Calculated properties

Within PBE+D3(BJ), an isolated sheet of 4H-NbSe2 (1L) is found to have an energy of cleavage of 0.6 J m-2.
Within MACE-MPA-0+D3(BJ) (machine-learned potential), a sheet of WMoS2Se2 in Cm (1 layer) is found to have an energy of cleavage of 0.5 J m-2.